First-principles data

Calculations on an Ir-on-Si substitution (Ir_Si) in 4H-SiC (4H polytype, charge 0, spin 1/2, on the hexagonal site of Si, about Cs symmetry, nucleus: C with 3 Si at 1.86 to 1.90 Å and 1 Ir at 1.99 Å, 1.99 Å from the atom with the most spin, mean of 2 alike) with DD-PBE0 on HSE06 geometries yield an isotropic ¹³C hyperfine coupling a of -2.62 MHz, an axial ¹³C hyperfine coupling b (A∥ = a + 2b) of 5.16 MHz and a net spin on the atom (in its Voronoi cell) of 0.057 electrons.

With DD-PBE0 on HSE06 geometries, we obtain for W on C's site in C (space group Fd-3m) (charge -1, spin 1/2, about D2d symmetry, nucleus: C with 4 C at 1.54 to 1.56 Å, 2.96 Å from the atom with the most spin, mean of 4 alike) an isotropic ¹³C hyperfine coupling a of 2.88 MHz, an axial ¹³C hyperfine coupling b (A∥ = a + 2b) of 0.71 MHz and a net spin on the atom (in its Voronoi cell) of 0.005 electrons.